Nb$_{2}$Se$_{9}$ (P$\bar{1}$); Boltzmann equation in r2SCAN+rVV10; coherence fraction κ$_{C}$/(κ$_{P}$ + κ$_{C}$) at 300 K from r2SCAN BTE calculations: 9.61 %; ratio of maximum to minimum directional lattice thermal conductivity at 300 K from the Boltzmann transport equation with the r2SCAN functional: 6.05; r2SCAN BTE phonon thermal conductivity κ$_{ph}$ in the direction of poorest heat conduction at 300 K: 0.48 W/m-K; mean ratio of phonon line width to phonon frequency at 300 K (DFT-BTE, r2SCAN): 3.22 %; mean κ$_{lat}$ at T = 300 K obtained by solving the phonon Boltzmann equation with r2SCAN force constants: 1.35 W/m-K
Mg2VN3 (Cmc21); Boltzmann equation in r2SCAN; coherence fraction κ$_{C}$/(κ$_{P}$ + κ$_{C}$) at 300 K from r2SCAN BTE calculations: 0.99 %; ratio of maximum to minimum directional lattice thermal conductivity at 300 K from the Boltzmann transport equation with the r2SCAN functional: 1.24; r2SCAN BTE phonon thermal conductivity κ$_{ph}$ in the direction of poorest heat conduction at 300 K: 30.34 W/m-K; mean ratio of phonon line width to phonon frequency at 300 K (DFT-BTE, r2SCAN): 0.78 %; κ$_{l}$,avg at T = 300 K (r²SCAN): 34.82 W/m-K
cadmium oxide (CdO) (P6$_{3}$/mmc); Boltzmann equation in r2SCAN; coherence fraction κ$_{C}$/(κ$_{P}$ + κ$_{C}$) at 300 K from r2SCAN BTE calculations: 0.77 %; ratio of maximum to minimum directional lattice thermal conductivity at 300 K from the Boltzmann transport equation with the r2SCAN functional: 1.71; r2SCAN BTE phonon thermal conductivity κ$_{ph}$ in the direction of poorest heat conduction at 300 K: 12.31 W/m-K; mean ratio of phonon line width to phonon frequency at 300 K (DFT-BTE, r2SCAN): 3.21 %; κ$_{l}$,avg at T = 300 K (r²SCAN): 15.23 W/m-K
Cu$_{3}$TaSe$_{3}$S (R3m); Boltzmann equation in r2SCAN; coherence fraction κ$_{C}$/(κ$_{P}$ + κ$_{C}$) at 300 K from r2SCAN BTE calculations: 1.26 %; ratio of maximum to minimum directional lattice thermal conductivity at 300 K from the Boltzmann transport equation with the r2SCAN functional: 1.07; r2SCAN BTE phonon thermal conductivity κ$_{ph}$ in the direction of poorest heat conduction at 300 K: 4.92 W/m-K; mean ratio of phonon line width to phonon frequency at 300 K (DFT-BTE, r2SCAN): 1.86 %; κ$_{l}$,avg at T = 300 K (r²SCAN): 5.14 W/m-K